{"compound": "fcc titanium", "method": "PBE", "cell parameter a [Å]": 4.104, "measured": "Ti (fcc, Fm-3m): a = 4.02 Å (film, nanostructure, nanocrystalline, initial growth stage, ion-beam sputtered)"}
{"compound": "trigonal Ga2NP", "space_group": "P3m1", "method": "PBE", "cell parameter a [Å]": 3.555, "lattice parameter c [Å]": 5.899}
{"compound": "Sb2SSeI2", "space_group": "P21/m", "system": "Te substituting for I (site 1 of 2), 25% Te", "method": "PBE+D3(BJ)", "cell parameter a [Å]": 8.560, "b-axis lattice constant [Å]": 3.983, "lattice parameter c [Å]": 10.26, "average bond length at the dopant site (2 nearest neighbors) [Å]": 2.938, "relative change in mean atomic volume [%]": -2.044}
{"compound": "rutile tin dioxide", "space_group": "P42/mnm", "system": "aluminum dopant on a tin site, 1 in every 8 substituted", "method": "PBE", "cell parameter a [Å]": 4.795, "lattice parameter c [Å]": 3.197, "average bond length at the dopant site (6 nearest neighbors) [Å]": 1.968, "relative change in mean atomic volume [%]": -2.873}
{"compound": "tetragonal GeSi2C2Sn", "space_group": "I-4m2", "method": "r2SCAN", "cell parameter a [Å]": 3.494, "lattice parameter c [Å]": 15.18}
{"compound": "InGaAl2O6", "space_group": "Cm", "method": "PBEsol", "cell parameter a [Å]": 12.44, "b-axis lattice constant [Å]": 3.086, "lattice parameter c [Å]": 5.843, "ρ [g/cm^3]": 5.072, "mean NN distance [Å]": 1.828, "β (conventional cell) [deg]": 102.6}
{"compound": "rutile-type ZrO2", "space_group": "P42/mnm", "system": "Bi substituting for Zr, 1 in 8", "method": "r2SCAN", "cell parameter a [Å]": 4.895, "lattice parameter c [Å]": 3.292, "average bond length at the dopant site (6 nearest neighbors) [Å]": 2.217, "relative change in mean atomic volume [%]": 2.228}
{"compound": "monoclinic TlNa4Cl4Br", "space_group": "C2/m", "method": "PBEsol", "cell parameter a [Å]": 7.059, "b-axis lattice constant [Å]": 4.076, "lattice parameter c [Å]": 17.24, "ρ [g/cm^3]": 3.501, "mean NN distance [Å]": 2.869, "Cl–neighbour distance averaged over the 6 closest atoms [Å]": 2.906}
{"compound": "silver", "method": "r2SCAN", "cell parameter a [Å]": 4.104, "measured": "a = 4.09 Å (fcc, 300 K, derived from recommended density)"}
{"compound": "tetragonal RuHfSr2O6", "space_group": "I4/m", "system": "nitrogen dopant on an oxygen site (6-fold site), 8.33% N doping", "method": "PBEsol", "cell parameter a [Å]": 5.624, "lattice parameter c [Å]": 8.028, "average bond length at the dopant site (2 nearest neighbors) [Å]": 1.963, "relative change in mean atomic volume [%]": 0.153}
{"compound": "hexagonal NiPd", "space_group": "P-6m2", "method": "PBE", "cell parameter a [Å]": 2.709, "lattice parameter c [Å]": 4.228, "ρ [g/cm^3]": 10.21, "mean NN distance [Å]": 2.630, "minimum interatomic distance [Å]": 2.630}
{"compound": "monoclinic Sn2Zr2S5Se3", "space_group": "Pm", "method": "PBE+D3(BJ)", "cell parameter a [Å]": 5.875, "b-axis lattice constant [Å]": 7.364, "lattice parameter c [Å]": 6.495, "ρ [g/cm^3]": 4.832, "mean NN distance [Å]": 2.563, "β (conventional cell) [deg]": 92.10}